First-principles data

compound; system; theory; average nearest-neighbor distance ⟨d_NN⟩ [Å]; geometric thickness (center to center of the outermost atoms) [Å]; minimum distance d_min from a substitution site to any atom in the rest of the slab [Å]
CsCNS; film with its surfaces parallel to the (100) planes, approximately 8 Å thick, with Se on the outermost S sites; PBE; 1.828; 8.001; 1.798